HSE06 + one-dimensional multiphonon theory run on diamond cubic silicon (space group Fd-3m), platinum on a lattice site adjacent to interstitial silicon (Pt_Si–Si_i), total magnetic moment 1 μB for q = +1 and 0 μB for q = 0 (remark: it has rearranged away from the named sites; from an extrapolated curve; near or past the s-wave limit, so it only shows fast capture; such values missed their lab check badly, and real capture can be far faster) finished: direct multiphonon capture cross-section at 150 K (hole capture at charge 0) = 3.1e-14 cm²